Computed values

formula, space group, system, method, remark, result
GaAlBAs₃, No. 44, "(100) surface, t_film = 3.8 Å", r²SCAN, -, surface energy 0.60 J m-2
VMnNi₁₄, No. 123, -, GGA-PBEsol, -, electronic density of states near the Fermi level (within about 0.4 eV) 1.442 states/eV per atom; spin polarization P close to the Fermi level -24.37 %; highest spin magnetic moment among all atomic sites 2.852 Bohr magnetons
Hf₂Ti₃CN₄, No. 107, "P substituting for N (P(N)) (site 2 of 4), substituted fraction x = 1/20", r²SCAN+D3(BJ), -, electronic density of states near the Fermi level (within about 0.4 eV) 0.362 states/eV per atom
YPd7Si2, I4/mmm, -, r²SCAN+D3(BJ), -, computed energy band gap 0.00 eV
FeNiZn₂, No. 99, "neutral Ni on the Zn site (Ni(Zn)) (next to 4 Fe and 8 Zn), 32-atom supercell, elemental reference states", r²SCAN, doubtful, defect formation enthalpy ΔHf -0.18 eV
ScHfIr₂, No. 123, "(110) surface, t_film = 8.8 Å", HSE, doubtful, electronic density of states near the Fermi level (within about 0.2 eV) 0.476 states/eV per atom
Zr₄AsN₂S, No. 187, "neutral S self-interstitial (Sᵢ), 32-atom supercell, elemental reference states", r²SCAN+SOC, doubtful: it includes the strain energy of another functional's geometry, defect formation enthalpy ΔHf 3.81 eV
Y₈InSe₄, No. 87, -, GGA-PBEsol, -, elastic tensor component C33 110.5 GPa; elastic tensor component C44 41.70 GPa; VRH Poisson's ratio 0.285; polycrystalline longitudinal sound velocity 4.441 km/s; transverse elastic wave velocity in the polycrystal 2.435 km/s; θD from elastic constants 271.4 K
red lead, No. 55, "Pt substituting for Pb (Pt(Pb)) (site 2 of 2), substituted fraction x = 1/12", rev-vdW-DF2, -, substitution energy E_sub 2.66 eV
Ta3W2Mo, Cmmm, "(010) surface, 20.3 Å film", AM05, -, electronic density of states near the Fermi level (within about 0.2 eV) 0.772 states/eV per atom
BaSb₂P, No. 12, "neutral Sb on the P site (Sb(P)), 32-atom supercell, elemental reference states", r²SCAN, -, defect formation enthalpy ΔHf 0.13 eV
calcium-intercalated graphite (CaC₆), -, "(10-10) surface, t_film = 3.7 Å", r²SCAN, -, work function 4.60 eV
Ta₆AlGe, No. 200, "neutral Al on the Ge site (Al(Ge)), 32-atom supercell, elemental reference states", PET-OMat-S (machine-learned potential), -, defect formation enthalpy ΔHf 0.08 eV
Zr₂NbMo₃N₆, No. 149, -, r²SCAN, -, electronic density of states near the Fermi level (within about 0.4 eV) 0.381 states/eV per atom
InAl₂NAs₂, No. 156, "(11-20) surface, t_film = 3.9 Å", r²SCAN+rVV10, -, valence band maximum below the vacuum level 5.49 eV
CsCl2, I4/mmm, "(110) surface, 10.0 Å film", HSE, -, valence band maximum below the vacuum level 6.73 eV
La₂SbSe, No. 166, "(11-20) surface, t_film = 11.1 Å", TM, -, work function 2.95 eV
NbPd14Ag, P4/mmm, "Fe substituting for Pd (site 1 of 5), 1 in 28", HSE, -, substitution energy E_sub -1.28 eV
Sr₂Zn₂P₃, No. 2, "Sn substituting for P (Sn(P)) (4-fold site), substituted fraction x = 1/12", r²SCAN, -, substitution energy E_sub 2.16 eV
Ba4Ti3O10, Fmm2, "V substituting for Ti (site 1 of 2), 1 in 6", GGA-PBEsol, "doubtful: the moment doesn't fit the electron count, so bands are partly filled on this k-mesh", computed max. energy gap near EF 1.328 eV; computed HOMO-LUMO gap 0.000 eV
MnCo₂, No. 63, "(010) surface, t_film = 12.7 Å", MEAM (force field), -, surface energy 1.73 J m-2
Ca₄IrPt, No. 15, "(001) surface, t_film = 7.8 Å", MS-PBEl, doubtful: it includes the strain energy of another functional's geometry, surface energy 0.81 J m-2
CdSn₂I₆, No. 12, "neutral I self-interstitial (Iᵢ), cell size N_atoms = 27", rVV10, -, maximum host-atom displacement 1.618 Å
TaPd₅Al₄, No. 123, "(101) surface, t_film = 11.6 Å", HSE12s, -, work function 4.29 eV
α-SrSiO3, C2/c, "Na substituting for Sr (site 2 of 2), 1 in 6", r²SCAN, -, substitution energy E_sub 5.94 eV
open-framework silicon (Si24), -, "Na substitutional (Na(Si)) (site 2 of 3), substituted fraction x = 1/36", DFT-LDA, doubtful: it includes the strain energy of another functional's geometry, substitution energy E_sub 2.58 eV
RuNi₄Al₅, No. 123, "Ga substituting for Al (Ga(Al)) (site 3 of 3), substituted fraction x = 1/20", vdW-DF2, -, electronic density of states near the Fermi level (within about 0.4 eV) 0.480 states/eV per atom
Mg₈SiGe₃O₁₆, No. 6, -, GGA-PBEsol, -, formation energy from the elements -2.56 eV per atom
calcium pyrotantalate, No. 12, "(110) surface, t_film = 16.3 Å", HSE, -, electron affinity 1.90 eV
Al₈P₆AsSb, No. 38, "neutral Al vacancy (V(Al)) (next to 4 P), 32-atom supercell, elemental reference states", PET-OMat-S+D3(BJ) (machine-learned potential), -, defect formation enthalpy ΔHf 4.98 eV
Ca8Mg2Rh, C2/m, "(001) surface, 20.1 Å film", r²SCAN, -, electronic density of states near the Fermi level (within about 0.2 eV) 0.901 states/eV per atom
TiNi₄P₂, No. 136, "(001) surface, t_film = 7.0 Å", HSE, -, computed energy band gap 0.00 eV